Within r2SCAN, CdZn9 (Amm2) is found to have a mean atomic volume of 15.0 Å³/atom.